NaCuMnSe2 [Cm, monoclinic], (001) plane strained biaxially by +1.6% | HSE06 hybrid DFT | net magnetization 0.0 μB/atom
PuIn3 [Pm-3m, cubic] | r2SCAN meta-GGA | net magnetization 0.0 μB/atom
CrHfCN [Imma, orthorhombic] | GAM | net magnetization 0.7 μB/atom
MgLa2FeO6 [C2/m, monoclinic], pressurized to 2 GPa | HSE06 hybrid DFT | net magnetization 0.2 μB/atom
CaCu5-type YCo5 | DFT (PBEsol) | net magnetization 1.2 μB/atom [experiment: saturation moment per atom 1.38 μB (average per Co atom)]
Ir4Mn [C2/m, monoclinic], pressurized to 2 GPa | vdW-DF-C09 | net magnetization 0.0 μB/atom
V5Te8 [C2/m, monoclinic] | r2SCAN meta-GGA | net magnetization 0.7 μB/atom
Cr2Te2BrI [Pmm2, orthorhombic], AFM, alternating (010) planes | HSE06 hybrid DFT | net magnetization 0.0 μB/atom